Calculated properties

crystal & space group & theory & formation energy referenced to the Cmcm phases of PtSeO4 and PtSO4 [meV per atom] \\
\hline
Pt2SeSO8 & Amm2 & r2SCAN & 2.038 \\